Formula & Symmetry & System & Functional & Remark & Result \\
\hline
bulk Si (Fd-3m) containing Sb_Si defects at a site fraction of 1.56% (7.7×10²⁰ cm⁻³) & - & periodic array of neutral dopants, at the undoped r2SCAN lattice, no spin-orbit coupling & HSE06 on r2SCAN geometries & not checked against measurements & Fermi level above the conduction band edge (undoped host with as many electrons in rigid bands) 0.243 eV; density of states at the Fermi level (undoped host with as many electrons in rigid bands) 5.8e+21 per eV per cm³ \\
Cl-terminated Si(100)-(2×1) (one Cl per dimer atom) & - & recoil ejection of SiCl from the surface, kick along the outward normal to the group SiCl as a whole, which has 3 Si-Si bonds to the surface and whose Si lies 1.94 Å below the highest atom, 1.18 nm² cell at 0 K, one trajectory after a recoil of 9.525 eV & r2SCAN molecular dynamics & - & greatest force pulling the SiCl back 4.80 eV/Å; rise of the SiCl at the greatest force 1.17 Å; angle of its flight from the normal (as the SiCl comes clear) 31 degrees; kinetic energy of its lateral motion (as the SiCl comes clear) 0.18 eV; kinetic energy of its rotation and vibration (as the SiCl comes clear) 0.52 eV; kinetic energy of the slab (as the SiCl comes clear) 1.09 eV \\
gas-phase reaction Rh(EtCp)(C2H4)2 → Rh(C2H4)2 + EtCp & - & - & a collision-limit estimate on CCSD(T)//PBE0-D3(BJ) & not checked against measurements & log10 of an upper bound on the high-pressure rate constant in s⁻¹ (200 °C) -19.9; log10 of an upper bound on the high-pressure rate constant in s⁻¹ (300 °C) -12.8; log10 of an upper bound on the high-pressure rate constant in s⁻¹ (400 °C) -7.8 \\
gaseous RhH(CO)4 & - & - & ωB97X-D3(BJ) & - & dipole moment 0.74 D \\
aqueous-phase attack of the HF₂⁻ ion that cleaves the Si–N bond of SiF₃-NHSi(OH)₃ (a cluster representing silicon nitride) & - & associative pathway, 3 additional explicit waters, etchant concentration 1 mol/L & ωB97M-V/SMD//B3LYP-D4 & this method missed its lab check & electronic energy of the reactant complex relative to the separated reactants -60.4 kJ/mol; electronic energy of the first intermediate relative to the separated reactants (adduct) -105.7 kJ/mol; electronic energy of the second transition state relative to the separated reactants (H transfer) -75.9 kJ/mol; electronic energy of the second intermediate relative to the separated reactants (adduct) -102.1 kJ/mol; electronic energy of the third transition state relative to the separated reactants (Si-O forms) -94.2 kJ/mol; electronic energy of the third intermediate relative to the separated reactants (adduct) -151.1 kJ/mol \\
amorphous fluorinated silicon oxide (SiOF) with 7 at.% fluorine (simulation cell Si$_{36}$F$_{8}$O$_{68}$) & - & reaction Si-F + H2 → Si-H + HF of one molecule with one Si-F bond, at one 1.59 Å bond picked as typical, with the attacked Si bonded to 1 F and 3 O, and the leaving F to 1 Si, in the product & r2SCAN+rVV10 & the glass is a bond-switching model & distance from the attacked Si to the molecule's attacking H 1.47 Å \\
bare (0001) surface of α-Al$_{2}$O$_{3}$ & - & C atom (in C2H5Zn; bonded to 2 H, C and Zn) of reacted ZnEt2 (split into C2H5Zn (on O) and C2H5 (on Al)), coverage 0.73 per nm² & HSE06 ΔSCF on r2SCAN+rVV10 geometries & not checked against measurements; other products may be lower & core-level C 1s binding-energy shift (relative to C bonded to 2 H, C and Zn in gaseous ZnEt2) -0.67 eV \\
the aqueous cleavage of the Si-O bond of Si(CH3)3-OSi(OH)3 (a cluster model of a silylated oxide or low-k film) by water (helped by acetic acid) & - & 3 further explicit waters, etchant at 1 mol/L, direct path with no adduct & r2SCAN-D4/SMD//B3LYP-D4 & this method missed its lab check & Gibbs energy barrier at 25 °C (largest rise from the reactants or any minimum reached first) 86.4 kJ/mol; log10 of the Eyring rate per bond in s⁻¹ (25 °C, 1 mol/L of etchant) -2.3 \\
gas-phase reaction BEt3 → BHEt2 + C2H4 & - & - & ωB97M(2)//ωB97M-V & the same calculation in ωB97M-V missed its lab check & activation enthalpy at 298 K (one step) 142.0 kJ/mol \\
H$_{2}$SO$_{4}$-mediated In–As bond scission in the InAs model cluster In(OH)$_{2}$(H$_{2}$O)-AsH$_{2}$ in water & - & 3 further explicit waters, etchant at 1 mol/L, its parts already together, a path on which the metal first binds the new group & ωB97M-V/C-PCM//B3LYP-D4 & this method missed its lab check; a structure keeps a stray imaginary mode; includes the metal's uptake of water; the metal may hold too few waters & Gibbs energy of the first transition state relative to the separated reactants (In-O forms, 25 °C) -55.4 kJ/mol \\
an As dangling bond (backed by two Ga) near the interface of Al2O3 on As-terminated GaAs(001) & - & 0.7 Å into the GaAs from interface 1, the upper As-terminated (001) face of GaAs against Al2O3, total charge +1, reaction: As-H + H on an anion → bare As + H2 & DFT (r2SCAN) & one path at one site in one model; the bonds that change differ from those named; only H's modes are counted; not checked against measurements & zero-point correction to the forward barrier (with hydrogen) -0.125 eV; zero-point correction to the forward barrier (with deuterium) -0.088 eV; zero-point correction to the reverse barrier (with hydrogen) 0.002 eV; zero-point correction to the reverse barrier (with deuterium) 0.001 eV; zero-point correction to the reaction energy (with hydrogen) -0.127 eV; zero-point correction to the reaction energy (with deuterium) -0.090 eV \\
gas-phase dissociative ionization e⁻ + SiMe3(iPr) → SiMe3⁺ + iPr + 2 e⁻ & - & - & PBE0-D3(BJ)//ωB97X-D3(BJ) & not checked against measurements & thermochemical threshold energy at 0 K 9.63 eV \\
gas-phase reaction InCl2(NHtBu) → InCl2 + NHtBu & - & - & a collision-limit estimate on r2SCAN-D4//PBE0-D3(BJ) & not checked against measurements & log10 of an upper bound on the high-pressure rate constant in s⁻¹ (200 °C) -7.0; log10 of an upper bound on the high-pressure rate constant in s⁻¹ (300 °C) -2.3; log10 of an upper bound on the high-pressure rate constant in s⁻¹ (400 °C) 0.9 \\
scission of SiHF$_{3}$* into SiHF$_{2}$* and F* on Si-terminated MnP-type RhSi(011) (cell axes ordered b < a < c) & - & - & rev-vdW-DF2 & not checked against measurements & reaction energy (each species adsorbed separately) -1.10 eV \\
YAu2 & I4/mmm & - & LAK & not checked against measurements & Fermi surface area summed over both spins 19.6 Å⁻²; mean Fermi velocity 7.77 ×10⁵ m/s; density of states at the Fermi level 0.350 states/(eV atom) \\
polar orthorhombic (Pca2_1) HfO$_{2}$, Al on 12.5% of cation sites, Ti on 6.25% of cation sites, compensating O vacancies on 3.12% of O sites & - & stress-free, one quasi-random Hf26Al4Ti2O62 cell & r2SCAN+rVV10 & the polar phase is strongly distorted & effective coordination number of Al 5.0; mean bond length of Al 1.888 Å; effective coordination number of Hf 6.3; mean bond length of Hf 2.111 Å; effective coordination number of Ti 4.9; mean bond length of Ti 1.942 Å \\
multilayer MoS$_{2}$ (layers: 5, stacking: AbA BcB AbA CaC AbA) & - & sites lettered from the bottom, anions in capitals & r2SCAN+rVV10 & not checked against measurements & valence band maximum relative to the vacuum above (at Γ) -5.504 eV; share of the valence band maximum on layer 1 from the bottom 10 %; share of the valence band maximum on layer 2 from the bottom 40 %; share of the valence band maximum on layer 3 from the bottom 35 %; share of the valence band maximum on layer 4 from the bottom 13 %; share of the valence band maximum on layer 5 from the bottom 2 % \\
amorphous InGaZnO4 with 6.9 OH per nm² & - & O atom (bonded to C) of intact adsorbed CO, coverage 0.86 per nm² & r2SCAN ΔSCF on r2SCAN+rVV10 geometries & not checked against measurements; one small patch, and a learned potential made the glass; the surface is metastable, as it has a lower form; at best metastable, as a reacted form is lower; a bond of the surface opens & core-level O 1s binding-energy shift (relative to O bonded to C in gaseous CO) -6.36 eV; initial-state part of the O 1s shift (relative to O bonded to C in gaseous CO) -2.98 eV; final-state (screening) part of the O 1s shift (relative to O bonded to C in gaseous CO) -3.38 eV \\
clean Ru(0001) & - & ordered monolayer of the thiol C12H26S (R-SH → RS* + ½ H2, R = dodecyl) & BEEF-vdW on rev-vdW-DF2 geometries & not checked against measurements; a small difference, which magnifies errors & reaction energy per added molecule (on going from 3.97 to 4.54 per nm², negative if favourable) -2.2 eV; reaction energy per added molecule (on going from 4.54 to 5.29 per nm², negative if favourable) -3.7 eV \\
H-covered pseudomorphic Si$_{0.75}$Ge$_{0.25}$(001)-2×1 with the in-plane lattice of Si, film strain −1.0% & - & reaction H* + H* → H2(g) (recombinative desorption) at the two atoms of one dimer (Si-H and Si-H), 2.36 nm² cell & r2SCAN+rVV10 & one random arrangement of the alloy & zero-point correction to the activation barrier -0.10 eV; zero-point correction to the reaction energy (to the separated products) -0.16 eV \\
reactant complex of the gas-phase oxidative addition Ru(Me-amd)2(CO) + H2O → RuH(Me-amd)2(OH)(CO) & - & singlet; Me-amd: N,N'-dimethylacetamidinate & ωB97X-D3(BJ) & - & O-H distance (bond that the reaction breaks) 0.98 Å; O-H Mayer bond order (bond that the reaction breaks) 0.94; Ru-O distance (bond that the reaction forms) 2.24 Å; Ru-O Mayer bond order (bond that the reaction forms) 0.34; Ru-H distance (bond that the reaction forms) 2.45 Å; Ru-H Mayer bond order (bond that the reaction forms) 0.04 \\
[Cr(H$_{2}$PO$_{4}$)(H$_{2}$O)$_{5}$]2+ in water & - & octahedral, quartet, ligand bound by 1 phosphoryl O, protonated at phosphoryl O ×2; ligand, in any protonation state: phosphate & ωB97M-V/SMD//B3LYP-D4 with 12 explicit outer waters & - & total intrinsic atomic orbital charge on the outer waters 0.84 e \\
one Mg atom on free-standing monolayer h-BN with a single B vacancy & - & - & rev-vdW-DF2 on r2SCAN+rVV10 geometries & not checked against measurements; leaving the opening costs more & barrier to pass through the sheet from where it lands 1.27 eV \\
gas-phase reaction BCl2(dmae) → BCl2 + dmae & - & dmae: 2-dimethylaminoethoxo & a collision-limit estimate on ωB97M-V//PBE0-D3(BJ) & not checked against measurements & log10 of an upper bound on the high-pressure rate constant in s⁻¹ (200 °C) -48.1; log10 of an upper bound on the high-pressure rate constant in s⁻¹ (300 °C) -36.0; log10 of an upper bound on the high-pressure rate constant in s⁻¹ (400 °C) -27.5 \\
the Σ89 (850)[001] symmetric tilt grain boundary in fcc Rh & - & - & DFT (r2SCAN) & this method missed its lab check & grain boundary energy 1.616 J/m²; excess volume per area 0.34 Å \\
baddeleyite-type HfO$_{2}$ & - & nitrogen interstitial ($\mathrm{N_{i}}$), charge +2, C1 symmetry & RPBE at r2SCAN's lattice & - & mean distance from N to 2 O neighbours (for the defect's N) 1.382 Å \\
VCl$_{4}$ on an otherwise clean Cu(111) surface & - & coverage 1.14 per nm², intact & vdW-DF2 & the same calculation in r2SCAN+rVV10 missed its lab check & adsorption energy (negative if bound) -0.66 eV \\
isolated Ca⁰–Cu⁰ atom pair & - & lowest electronic state found & scalar-relativistic r2SCAN & - & energy of the next electron configuration found above the lowest (0.4 Å apart) 0.01 eV; energy of the next electron configuration found above the lowest (0.45 Å apart) 0.73 eV; energy of the next electron configuration found above the lowest (0.8 Å apart) 0.98 eV; energy of the next electron configuration found above the lowest (0.9 Å apart) 0.90 eV; energy of the next electron configuration found above the lowest (1 Å apart) 0.79 eV; energy of the next electron configuration found above the lowest (1.1 Å apart) 0.65 eV \\
amorphous Si$_{3}$N$_{4}$ film surface with NH$_{2}$ and NH site densities of 4.3 and 4.3 nm⁻², respectively & - & reaction N-H* + HfCl4 → N-HfCl3* + HCl at a full inhibitor layer of 1,2-ethanedithiol (bound by ethanedithiol + NH2* → C2H5S2* + NH3; 3.4 per nm²), 1.16 nm² cell & ωB97M-V//r2SCAN+rVV10 & not checked against measurements; from a constrained structure, not a true saddle; its edge-sharing tetrahedra may be unusually reactive; one patch of a glass that a learned potential made; the reference layer relaxed to a lower form; the slab has a lower form & transition-state energy (relative to the separated reactants) 0.79 eV; activation barrier (from the adsorbed state) 2.10 eV; shift of the transition-state energy by the inhibitor (inhibited less uninhibited surface, each at its best site) 2.11 eV \\
SiC & P63mc & interstitial Si at the Si core of the Frank partial of vacancy type, 4H polytype, Burgers vector 1/4[0001], line along ⟨11-20⟩, fault plane (0001), lowest core structure found, one defect per 12.3 Å of line & HSE06 on r2SCAN geometries & not checked against measurements & most stable charge state (at the core, Fermi level at mid-gap) 1 e; most stable charge state (in the bulk, Fermi level at mid-gap) 2 e; transition level above the bulk valence band (+2/+1, at the core) 1.28 eV; transition level above the bulk valence band (+1/-2, at the core) 1.83 eV; transition level above the bulk valence band (+3/+2, in the bulk) 0.87 eV; transition level above the bulk valence band (+2/0, in the bulk) 2.17 eV \\
Pca2_1 ZrO$_{2}$ (101) slab in vacuum (12 cation layers) & - & polar axis c, bare, faces named by its polarization as cut & r2SCAN+rVV10 & not checked against measurements; the film left that phase as it relaxed, and what it became depends on the search & spacing between cation layers 7 and 8 (counted from the polarization's positive face) 1.808 Å; spacing between cation layers 8 and 9 (counted from the polarization's positive face) 1.834 Å; spacing between cation layers 9 and 10 (counted from the polarization's positive face) 1.762 Å; spacing between cation layers 10 and 11 (counted from the polarization's positive face) 2.047 Å; spacing between cation layers 11 and 12 (counted from the polarization's positive face) 1.502 Å \\
the reaction Ni(CH2CHCH2)(Cp)* → Ni(cyclo[CCHCHCHCH])(CH2CHCH2)* + H* on Al/Ni-terminated NiAl(110) precovered with 12.8 Al per nm² & - & 0.94 nm² cell & harmonic transition-state theory on rev-vdW-DF2 & this method missed its lab check on clean surfaces' barriers & log10 of the forward rate constant in s⁻¹ (200 °C) 2.5; log10 of the forward rate constant in s⁻¹ (300 °C) 4.3; log10 of the forward rate constant in s⁻¹ (400 °C) 5.6; log10 of the reaction probability per collision from the gas (300 °C) -6.6 \\